DFT results

| compound | system | theory | remark | log10 of the net turnover frequency in s⁻¹ at 150 °C, neglecting competing reactions | log10 of the net turnover frequency in s⁻¹ at 250 °C, neglecting competing reactions | log10 of the net turnover frequency in s⁻¹ at 350 °C, neglecting competing reactions |
|---|---|---|---|---|---|---|
| amorphous SiO2 surface with an OH density of 4.1 nm⁻² | reaction O-H* + HfCl4 → O-HfCl3* + HCl at a full inhibitor layer of methanesulfonic acid (bound by MeSO3H + OH* → CH3SO3* + H2O; 3.4 per nm²), less one molecule per cell,, surface cell area 1.45 nm², p = 10 Pa | transition-state theory on optB88-vdW//r²SCAN+rVV10 | not checked against measurements; one patch of a glass that a learned potential made; the slab has a lower form; with estimated vibrations | 3.7 | 3.2 | 2.6 |